{"compound": "NbAu7", "space_group": "Fm-3m", "method": "SCAN+rVV10", "remark": "doubtful: a missing or small moment may come from starting with too little spin, or none", "density of states N(E) averaged over approximately E_F ± 0.2 eV [states/eV per atom]": 1.006}